Computed values

ωB97M-V//ωB97X-D3(BJ) predicts that the gas-phase dissociation ZrCl3(NH2)⁻ → ZrCl3 + NH2⁻ (remark: not checked against measurements) has a dissociation energy D_0 of 4.67 eV.
r2SCAN gives a Zn atom (bonded to 4 O; 2.51 Å from the defect) at interstitial H (charge +1; as a hydroxyl; nearest metals Zn at 2.4 Å, Zn at 2.5 Å, Zn at 2.5 Å, Zn at 2.5 Å and In at 2.6 Å) in amorphous indium zinc oxide with an atomic In:Zn ratio of 1:3 (remark: such values missed their lab check; a learned potential made the glass; the sign means little, as η is near 1) a ⁶⁷Zn NMR quadrupolar coupling parameter C_Q of 21.6 MHz and an EFG asymmetry parameter η of 0.95.